Simulation summary

At the r2SCAN+rVV10 level, Rb2ThCl4F2 in C2/m shows a magnitude of CQ(Th) of 3277 MHz, a position of the highest-frequency peak in the thorium NQR spectrum of 963 MHz, a Vzz at the Cl nucleus of -2.86 ×10²¹ V/m², a chlorine electric field gradient (EFG) asymmetry parameter of 0.90, a magnitude of CQ(Cl) of 5.65 MHz and a position of the highest-frequency peak in the chlorine NQR spectrum of 3.18 MHz.

According to r2SCAN+U+rVV10, C20H28MnNa2O26 in C2/m has a magnitude of CQ(Mn) of 11.3 MHz and a position of the highest-frequency peak in the manganese NQR spectrum of 3.20 MHz.

At the DFT (r2SCAN) level, tetragonal CaCu₂SiSe₄ in I-42m, tetragonal shows a magnitude of CQ(Cu) of 11.8 MHz, a position of the highest-frequency peak in the copper NQR spectrum of 5.90 MHz, a Vzz at the Si nucleus of 0.144 ×10²¹ V/m², a silicon electric field gradient (EFG) asymmetry parameter of 0.00, a Vzz at the Se nucleus of 23.7 ×10²¹ V/m² and a selenium electric field gradient (EFG) asymmetry parameter of 0.63.

At the DFT (r2SCAN) level, rhombohedral intermetallic MgPd₆Au₈ in R-3, rhombohedral shows a magnitude of CQ(Pd) of 31.3 MHz and a position of the highest-frequency peak in the palladium NQR spectrum of 8.99 MHz.

At the DFT (r2SCAN) level, orthorhombic intermetallic BaMgAgGa₂ in Imm2, orthorhombic shows a magnitude of CQ(Mg) of 3.05 MHz, a position of the highest-frequency peak in the magnesium NQR spectrum of 0.873 MHz, a Vzz at the Ag nucleus of 8.84 ×10²¹ V/m² and a silver electric field gradient (EFG) asymmetry parameter of 0.22.

At the DFT (r2SCAN) level, Mg2CoRuP2 in Ibam shows a magnitude of CQ(Co) of 19.5 MHz, a position of the highest-frequency peak in the cobalt NQR spectrum of 3.97 MHz, a Vzz at the Ru nucleus of -3.58 ×10²¹ V/m², a ruthenium electric field gradient (EFG) asymmetry parameter of 0.69, a magnitude of CQ(Ru) of 39.8 MHz and a position of the highest-frequency peak in the ruthenium NQR spectrum of 11.1 MHz.

At the r2SCAN+rVV10 level, triclinic C₂₀H₂₄Br₂N₈O₆S₂ in P-1, triclinic shows a magnitude of CQ(Br) of 559 MHz and a position of the highest-frequency peak in the bromine NQR spectrum of 280 MHz.

At the DFT (r2SCAN) level, tetragonal intermetallic Sr₂MgPd₃Ga₄ in P-4m2, tetragonal shows a magnitude of CQ(Mg) of 0.440 MHz and a position of the highest-frequency peak in the magnesium NQR spectrum of 0.132 MHz.

At the r2SCAN+rVV10 level, orthorhombic rubidium lutetium magnesium sulfide (RbLuMgS₃) in Cmcm, orthorhombic shows a magnitude of CQ(Lu) of 985 MHz, a position of the highest-frequency peak in the lutetium NQR spectrum of 205 MHz, a Vzz at the Mg nucleus of -1.46 ×10²¹ V/m², a magnesium electric field gradient (EFG) asymmetry parameter of 0.25, a magnitude of CQ(Mg) of 7.04 MHz and a position of the highest-frequency peak in the magnesium NQR spectrum of 2.09 MHz.

At the r2SCAN+U level, orthorhombic calcium vanadium oxide (CaV₂O₅) in Cmcm, orthorhombic shows a magnitude of CQ(V) of 9.98 MHz and a position of the highest-frequency peak in the vanadium NQR spectrum of 2.09 MHz.

According to DFT (r2SCAN), orthorhombic CuGeON in Pmc2₁, orthorhombic has a magnitude of CQ(Ge) of 24.6 MHz, a position of the highest-frequency peak in the germanium NQR spectrum of 3.94 MHz, a Vzz at the O nucleus of 12.1 ×10²¹ V/m², an oxygen electric field gradient (EFG) asymmetry parameter of 0.56, a magnitude of CQ(O) of 7.50 MHz and a position of the highest-frequency peak in the oxygen NQR spectrum of 2.13 MHz.

According to DFT (r2SCAN), Ti2AlSb3 in P-4m2 has a magnitude of CQ(Al) of 9.26 MHz and a position of the highest-frequency peak in the aluminum NQR spectrum of 2.78 MHz.

At the DFT (r2SCAN) level, ScRuB4 in Pbam shows a magnitude of CQ(Ru) of 40.8 MHz and a position of the highest-frequency peak in the ruthenium NQR spectrum of 11.3 MHz.

At the DFT (r2SCAN) level, Sc2Ru2Al in Immm shows a magnitude of CQ(Ru) of 126 MHz, a position of the highest-frequency peak in the ruthenium NQR spectrum of 36.6 MHz, a Vzz at the Al nucleus of 4.75 ×10²¹ V/m², an aluminum electric field gradient (EFG) asymmetry parameter of 0.58, a magnitude of CQ(Al) of 16.8 MHz and a position of the highest-frequency peak in the aluminum NQR spectrum of 4.78 MHz.

According to DFT (r2SCAN), orthorhombic lanthanum tantalum rhodium antimonide (LaTaRh₂Sb₂) in Pmn2₁, orthorhombic has a magnitude of CQ(Ta) of 292 MHz and a position of the highest-frequency peak in the tantalum NQR spectrum of 59.7 MHz.

According to r2SCAN+U, monoclinic barium cobalt fluoride (BaCoF₅) in C2/m, monoclinic has a magnitude of CQ(Co) of 146 MHz and a position of the highest-frequency peak in the cobalt NQR spectrum of 30.1 MHz.